Compound & Space group & Case & Theory & Remark & Surface formation energy [J/m^2] \\
\hline
hexagonal YRh3(11-20) & P6_3/mmc & - & r2SCAN meta-GGA & - & 2.03 \\
Heusler ScPd2Al(331) & - & - & r2SCAN meta-GGA & - & 1.53 \\
wurtsalt ZnZrN2(11-20) & P3m1 & - & r2SCAN meta-GGA & - & 1.60 \\
orthorhombic LiY6Ni2(011) & Immm & spin-unpolarized & DFT (PBEsol) & - & 1.06 \\
rhombohedral Gd3InO6(11-23) & R-3 & - & r2SCAN meta-GGA & - & 1.24 \\
cubic ordered Ba0.5Sr0.5PbO3(110) & Fm-3m & - & r2SCAN meta-GGA & - & 0.78 \\
Ag2CuSbTe4 & I-42m & (112) surface, another cut & r2SCAN meta-GGA & - & 0.32 \\
cubic ordered Ba0.75Sr0.25O(100) & Pm-3m & - & r2SCAN meta-GGA & - & 0.41 \\
monoclinic YTa3O9(102) & P2_1/m & - & r²SCAN+rVV10 & - & 1.27 \\
MgCdZn2O4 & I-42m & (114) surface & r2SCAN meta-GGA & - & 1.39 \\
rhombohedral LaMg2Ni9(10-14) & R-3m & - & r2SCAN meta-GGA & - & 1.78 \\
monoclinic LuYO2(O2) & Cm & (001)-oriented surface & r2SCAN meta-GGA & - & 1.13 \\
YAlSe3 & P21/c & (100) surface & r2SCAN meta-GGA & - & 0.19 \\
Ba4LaO(BO3)3 & Cm & (130) surface & r2SCAN meta-GGA & - & 0.71 \\
monoclinic LaCuS2(001) & P2_1/c & - & r2SCAN meta-GGA & - & 0.61 \\
orthorhombic ordered HgSe0.25S0.75(110) & Pmn2_1 & - & r²SCAN+rVV10 & - & 0.27 \\
cubic NiCr2Te4(210) & Fd-3m & - & r2SCAN meta-GGA & - & 0.61 \\
tetragonal RbAu3In4(001) & P4/mmm & - & r2SCAN meta-GGA & - & 0.43 \\
orthorhombic Y3CBi(100) & Cmmm & - & r2SCAN meta-GGA & - & 0.91 \\
monoclinic Sr3ZnIn(001) & P2_1/m & - & r2SCAN meta-GGA & - & 0.35 \\
cubic Gd3Ga5O12 (gadolinium gallium garnet) & Ia-3d & (100)-oriented surface & r2SCAN meta-GGA & may be polar & 1.91 \\
forsterite (magnesium orthosilicate) & - & (121)-oriented surface & r2SCAN meta-GGA & - & 1.53 \\
hexagonal Tb2OSeF2(10-11) & P6_3/m & - & r2SCAN meta-GGA & - & 0.97 \\
tetragonal ordered Mg0.2Hg0.8Te(110) & I-4 & - & r2SCAN meta-GGA & - & 0.24 \\
rhombohedral Ni3PtGa4(11-20) & R3 & spin-unpolarized & r2SCAN meta-GGA & - & 1.63 \\
monoclinic NbMoS4(001) & Pm & - & r²SCAN+rVV10 & - & 0.21 \\
rhombohedral Sc3MgAu4(01-15) & R-3m & - & r²SCAN+rVV10 & - & 1.50 \\
TaMn3Pd12 & I4/mmm & (001) surface & r2SCAN meta-GGA & - & 1.54 \\
orthorhombic MnPd6Zn5(001) & Cmmm & - & r2SCAN meta-GGA & - & 1.67 \\
Fe6Ge2Si & P-62m & (10-10) surface & r2SCAN meta-GGA & - & 1.69 \\
Cs2Te3 & Cmc21 & (100) surface & r²SCAN+rVV10 & - & 0.29 \\
ZnPo & F-43m & (331) surface & r²SCAN+rVV10 & may be polar & 0.48 \\